Q: What does SevenNet-l3i5 (machine-learned potential) give for the point defect v_{O}^0 (site 5 of 6) in triclinic BiSrNO5 [P1] (32-atom cell, from the pure elements)?
A: The E_form is 3.24 eV.

Task: estimate the PET-MAD-S 1.6+D3(BJ) (machine-learned potential) result for the rhombohedral Ga3InPAs3 (11-20) surface [R3m] (8.1 Å film).
Answer: E_surf 0.75 J/m2